manganese vanadium oxide MnV2O5 [Cmcm, No. 63], (010) surface plane | r²SCAN+U | surface energy per unit area: 0.71 J/m²